Calculated properties

r2SCAN run on Ti5AuIn4 [P4/mmm] finished: average QTAIM atomic volume of Ti = 13.3 Å^3, average QTAIM atomic volume of Au = 23.4 Å^3, average QTAIM atomic volume of In = 24.1 Å^3
r2SCAN run on Ca2IrGa3 [R-3m] finished: average QTAIM atomic volume of Ca = 13.3 Å^3, average QTAIM atomic volume of Ir = 26.4 Å^3, average QTAIM atomic volume of Ga = 19.8 Å^3
r²SCAN+rVV10 run on YHCl2 [P63/mmc] finished: average QTAIM atomic volume of Y = 13.3 Å^3, average QTAIM atomic volume of H = 7.2 Å^3, average QTAIM atomic volume of Cl = 28.7 Å^3
r2SCAN run on Ba2Pt4CuSb3 [P-4m2] finished: average QTAIM atomic volume of Ba = 24.7 Å^3, average QTAIM atomic volume of Pt = 25.0 Å^3, average QTAIM atomic volume of Cu = 15.1 Å^3, average QTAIM atomic volume of Sb = 22.3 Å^3
r2SCAN run on Sc2Pt2Ga3Sn [Cm] finished: average QTAIM atomic volume of Sc = 11.7 Å^3, average QTAIM atomic volume of Pt = 24.6 Å^3, average QTAIM atomic volume of Ga = 15.9 Å^3, average QTAIM atomic volume of Sn = 22.1 Å^3
r2SCAN run on Y4CuS3 [Cmmm] finished: average QTAIM atomic volume of Y = 15.7 Å^3, average QTAIM atomic volume of Cu = 28.8 Å^3, average QTAIM atomic volume of S = 27.3 Å^3
r2SCAN run on Ni3Pt3Ga2 [Pmmm] finished: average QTAIM atomic volume of Ni = 10.9 Å^3, average QTAIM atomic volume of Pt = 17.3 Å^3, average QTAIM atomic volume of Ga = 10.5 Å^3
r²SCAN+rVV10 run on C2H6CsNO4S2 [P21/c] finished: average QTAIM atomic volume of Cs = 35.3 Å^3, average QTAIM atomic volume of C = 11.1 Å^3, average QTAIM atomic volume of O = 18.1 Å^3, average QTAIM atomic volume of N = 16.7 Å^3, average QTAIM atomic volume of H = 6.3 Å^3, average QTAIM atomic volume of S = 5.5 Å^3
r2SCAN run on inverse Heusler Fe2RhGe finished: average QTAIM atomic volume of Fe = 10.8 Å^3, average QTAIM atomic volume of Rh = 15.9 Å^3, average QTAIM atomic volume of Ge = 13.3 Å^3
r²SCAN+rVV10 run on RbInPo2 [I4/mcm] finished: average QTAIM atomic volume of Rb = 28.1 Å^3, average QTAIM atomic volume of In = 25.3 Å^3, average QTAIM atomic volume of Po = 49.6 Å^3
r²SCAN+rVV10 run on C17H14N2O4 [P-1] finished: average QTAIM atomic volume of C = 9.8 Å^3, average QTAIM atomic volume of H = 5.3 Å^3, average QTAIM atomic volume of O = 17.1 Å^3, average QTAIM atomic volume of N = 11.6 Å^3
r²SCAN+rVV10 run on SnTa3Te6 [P63/mcm] finished: average QTAIM atomic volume of Sn = 26.8 Å^3, average QTAIM atomic volume of Ta = 16.5 Å^3, average QTAIM atomic volume of Te = 35.0 Å^3